Simulation summary

Ti3Cu (space group Pm-3n) by HSE06 (remark: doubtful: the average over energy may be far from the value at the Fermi level itself, and can even change the other way) => density of states within about 0.2 eV of the Fermi level 0.693 states/eV per atom
Ca2AuZn2 (space group Immm) by r²SCAN+SOC => density of states within about 0.2 eV of the Fermi level 0.570 states/eV per atom
Ag3Ga (space group Pm-3m), -1.6% (111) biaxial strain by LDA => density of states within about 0.2 eV of the Fermi level 0.296 states/eV per atom, mean Fermi velocity 11.62 10⁵ m/s, energy relative to the unstrained cell 5.410 meV/atom, mean in-plane stress, positive in tension -3.383 GPa
InGa3P2Sb2 (space group Pm), under uniaxial strain of -4.5% in the [100] direction, other dimensions fixed by r²SCAN-L => density of states within about 0.2 eV of the Fermi level 0.038 states/eV per atom
Lu3TaN4 (space group Cmmm) by HSE06 => density of states within about 0.2 eV of the Fermi level 0.170 states/eV per atom
RuAuZn2 (space group P4/mmm) by HSE06 => density of states within about 0.2 eV of the Fermi level 0.269 states/eV per atom, mean Fermi velocity 7.542 10⁵ m/s, shear modulus (Hill average) 78.99 GPa, Young's modulus (Hill average) 204.8 GPa, elastic constant C11 264.2 GPa, elastic constant C12 114.6 GPa
AgZrZn2 (space group Amm2), on the lattice of MgZrZn2 by LDA => density of states within about 0.2 eV of the Fermi level 0.584 states/eV per atom, mean Fermi velocity 3.959 10⁵ m/s
WB4 (space group P63/mmc) by HSE06 => density of states within about 0.2 eV of the Fermi level 0.081 states/eV per atom
CuGaW2O6 (space group R3), +1.6% biaxial strain in the (0001) plane by AM05 => density of states within about 0.2 eV of the Fermi level 0.545 states/eV per atom
ZnNi2Sb (space group Fm-3m) by PBEsol => density of states within about 0.2 eV of the Fermi level 0.353 states/eV per atom, mean Fermi velocity 6.902 10⁵ m/s, shear modulus (Hill average) 29.74 GPa, Young's modulus (Hill average) 83.69 GPa, elastic constant C11 169.9 GPa, elastic constant C12 140.2 GPa
ZrFe2Si2 (space group I4/mmm), on the lattice of GdFe2Si2 by LDA+U => density of states within about 0.2 eV of the Fermi level 0.738 states/eV per atom
HfZrZn2 (space group Fm-3m) by r2SCAN => density of states within about 0.2 eV of the Fermi level 0.234 states/eV per atom, mean Fermi velocity 3.948 10⁵ m/s, Drude plasma energy (mean over directions) 2.274 eV, resistivity times mean free path, ρλ (mean over directions) 43.40 10⁻¹⁶ Ω m²